Calculated properties

crystal & system & method & remark & most-stable-site segregation energy, bulk TiSi$_{2}$ same-site reference, negative when bound [eV] \\
\hline
Mo-for-Si substitution at the (131) twin boundary of C54-TiSi$_{2}$ & 1.37 solute atoms per nm², with a the shortest axis and c the longest & r2SCAN & not checked against measurements & -1.08 \\